cation-anion co-doped m-HfO2 (P21/c), Ta on 3.12% of cation sites, N on 1.56% of anion sites, stress-free, one quasi-random Hf31TaO63N cell
functional: r2SCAN+rVV10
average clamped static dielectric constant: 17.7
lowest principal clamped static permittivity ε^S: 14.3
intermediate principal value of the clamped static dielectric tensor: 18.6
highest principal static k value at fixed strain: 20.0